Calculated properties

Formula & System & Theory & Remark & Log10 of the net rate per site in s⁻¹, ignoring competing reactions (150 °C) & Log10 of the net rate per site in s⁻¹, ignoring competing reactions (250 °C) & Log10 of the net rate per site in s⁻¹, ignoring competing reactions (350 °C) \\
\hline
a-Si3N4 slab terminated by NH2 (4.3 nm⁻²) and NH (4.3 nm⁻²) & reaction Mo(CO)6 → MoC6O6(NH2)* (in which the surface's Si-N bond parts, with what it took from the surface in brackets) at a full inhibitor layer of trichloro(propyl)silane (bound by Si(nPr)Cl3 + H* → SiC3H7Cl2* + HCl; 2.6 per nm²), less one molecule per cell,, 1.16 nm² periodic slab, gas held at 10 Pa & transition-state theory on rev-vdW-DF2//r²SCAN+rVV10 & not checked against measurements; from a constrained structure, not a true saddle; its edge-sharing tetrahedra may be unusually reactive; one patch of a glass that a learned potential made; the product can fall back, so it assumes a further step that takes 1 s; the slab has a lower form; with estimated vibrations & -20.9 & -18.1 & -17.3 \\
pristine Ru(0001) & reaction RuCpEt(CO)2 → Ru(C5H5)Et(CO)* + CO* (RuCpEt(CO)2 = dicarbonyl(cyclopentadienyl)(ethyl)ruthenium) at a full inhibitor layer of (dimethylamino)trimethylsilane (bound by SiMe3(NMe2) → SiC5H14N* + ½ H2; 1.9 per nm²), less one molecule per cell,, 1.57 nm² periodic slab, gas held at 10 Pa & transition-state theory on rev-vdW-DF2//r²SCAN+rVV10 & not checked against measurements; the product can fall back, so it assumes a further step that takes 1 s; with estimated vibrations & 0.4 & 0.6 & 0.7 \\